Within transition-state theory with Eckart tunneling on r2SCAN-D4//ωB97X-D3(BJ), the gas-phase protolysis ScBr3 + CH3C(O)OH → Sc(CH3C(O)O)Br2 + HBr (remark: the same calculation in ωB97M-V missed its lab check on rates; in ωB97M-V at 300 °C it's limited by collisions, so only an upper bound; overstated, as the saddle lies below the reactants) is found to have a base-10 logarithm of the limiting high-pressure rate constant k_∞ in cm³ molecule⁻¹ s⁻¹ at 100 °C of -9.5, a base-10 logarithm of the limiting high-pressure rate constant k_∞ in cm³ molecule⁻¹ s⁻¹ at 200 °C of -9.5, a base-10 logarithm of the limiting high-pressure rate constant k_∞ in cm³ molecule⁻¹ s⁻¹ at 300 °C of -9.4 and a base-10 logarithm of the limiting high-pressure rate constant k_∞ in cm³ molecule⁻¹ s⁻¹ at 400 °C of -9.4. An O atom (bonded to 2 In and 1 Ga; to 3 In and 1 Ga without the defect; 3.32 Å from the defect) at interstitial H (charge -1; as a hydroxyl; nearest metals Ga at 2.5 Å, Ga at 2.5 Å, In at 2.6 Å, In at 2.7 Å and In at 2.8 Å) in amorphous In-Ga-Zn oxide (In:Ga:Zn = 4:1:1) was studied in r2SCAN meta-GGA (remark: not checked against measurements; a learned potential made the glass; the structure isn't a minimum in HSE06; metals trap two of the electrons, and in HSE06 such forms are almost never as stable as charge +1; without the cell's charged background, about 0.2 eV higher per unit of positive charge; with the core hole its sign may differ), where its initial-state O 1s core-level binding energy shift relative to the O average in the defect-free film equals -0.44 eV and its initial-state ΔBE(O 1s) vs. the same atom without the defect equals -1.29 eV. Within rev-vdW-DF2//r2SCAN+rVV10, the reaction N2H4 → NHNH2* + H* (dissociative adsorption) on m-WO3(001) (clean) (1.08 nm² cell) (remark: not checked against measurements) is found to have an energy of adsorption before reaction, with negative values for bound states of -1.50 eV. Within ωB97X-D3(BJ), the transition state of the gas-phase oxygen transfer TaHCp2 + N2O → TaH(O)Cp2 + N2 (triplet path) is found to have an imaginary frequency magnitude of 350 1/cm, a Ta···N separation in the additional bonding contact between the reactants of 2.58 angstrom, a Ta–N Mayer BO (additional inter-reactant bond) of 0.34, a net Hirshfeld charge on the first reactant moiety of 0.40 e and a summed atomic spin populations Σρ_spin of the reactant 1 fragment of 1.05. Within r2SCAN ΔSCF on r2SCAN+rVV10 geometries, a surface Ti atom (bonded to 5 N, and to Cl of the adsorbate; level with the adsorbate-free surface's top heavy atom; one of 2 alike) beside intact adsorbed SOCl2 on bare, unpassivated (100) TiN (coverage 0.86 per nm²) (remark: its lab check passed, but had no case like this; partly dissociated, with a bond stretched by over 18%; its calibration, in a metal, may not carry over; at best metastable, as a reacted form is lower) is found to have a Ti 2p3/2 binding energy (referenced to the Fermi level, calibrated to one measured line) of 455.02 eV. the AcBbA BcCaB to AcBbA CaAbC sliding transition in a bilayer of α-In2Se3-type In2S3 with the fourfold sides facing (at -2% biaxial strain, sites lettered from the bottom, anions in capitals) was studied in rev-vdW-DF2 (remark: the same calculation in r2SCAN+rVV10 missed its lab check; a layer's own planes slip at some shifts, so it may keep its form only by symmetry), where its shear DW width (FK model) equals 3.71 nm. a free-standing (111) film of 6 cation layers cut from polar orthorhombic (Pca21) HfO2 (polar axis c, with 1 × (OH⁻ added on the positive face and H⁺ added on the negative face), doped with 2 Gd for Hf and 1 O vacancy per 45 Å² cell, dopants in the outermost cation layer at the polarization's negative face) was studied in one-shot HSE06 on r2SCAN+rVV10 orbitals and geometries (remark: the same calculation in r2SCAN+rVV10 missed its lab check; includes a lasting rearrangement of the host; the doped film is only metastable with the dopants in the middle), where its ΔE_seg with respect to the film centre (negative favours segregation) equals -0.768 eV per Gd. Within HISS, a Zn substitutional on Ge (ZnGe) in tetragonal GeO2 (net spin 3 μB at charge +1 and 2 μB at charge 0) (remark: such values missed their lab check) is found to have a photoluminescence linewidth at 0 K for recombination of a conduction-band electron with the defect in charge state +1 of 0.57 eV. N-site-doped GaN (P63mc, [As]/([As]+[N]) = 6.25%, N_As = 2.7×10²¹ cm⁻³) (periodic array of neutral dopants, at the undoped r2SCAN lattice, no spin-orbit coupling) was studied in TASK on r2SCAN geometries (remark: not checked against measurements), where its conduction band velocity renormalization v/v_undoped at the nominal Fermi level for one electron per dopant (corrected for Brillouin-zone folding) equals 0.99, its spectral weight retained by the unfolded CB at the energy that one electron per dopant would fill it to equals 70 %, its As contribution to the conduction band at the energy reached by filling it with one electron per dopant equals 0.5 % and its projection of the pristine host conduction band onto the atom the dopant replaces, at the Fermi energy assuming one electron per dopant equals 4.0 %. Within CCSD(T)//ωB97X-D3(BJ), the gas-phase ion-pair formation e⁻ + Mg(SiMe3)Cl → MgCl⁻ + SiMe3⁺ + e⁻ (remark: not checked against measurements) is found to have a thermodynamic energy threshold E_thr at 0 K of 7.15 eV. Within r2SCAN+rVV10, the reaction Si-H + HBr → Si-Br + H2 of one molecule with one Si-H bond in a-SiC:H with 42 at.% H (modeled as Si40C44H60) (at one 1.49 Å bond picked for a low product, with the attacked Si bonded to 1 H and 3 C, and the leaving H to 1 Si, with the molecule beside it, before it reacts) (remark: the glass is a bond-switching model) is found to have a net Bader charge of the silicon atom under attack of 2.75 e, a Bader effective charge of the departing H atom of -0.62 e, an AIM charge on the bromine atom from the reactant molecule of -0.29 e and a Bader effective charge of the H atom that undergoes transfer of 0.23 e. selenium-doped In2O3 (Ia-3) with [Se_O] = 1.9×10²¹ cm⁻³ (4.17% of that sublattice) (periodic array of neutral dopants, at the undoped r2SCAN lattice, no spin-orbit coupling) was studied in TASK on r2SCAN geometries (remark: not checked against measurements), where its VBM shift upon doping, with host-core alignment equals -0.044 eV, its spectral weight retained by the valence band edge equals 84 %, its Se-projected weight of the valence-band edge equals 0.6 %, its ΔE_CBM (doped minus undoped, host cores aligned) equals 0.151 eV, its CBM spectral weight equals 94 % and its Se-projected weight of the conduction-band edge equals 2.7 %.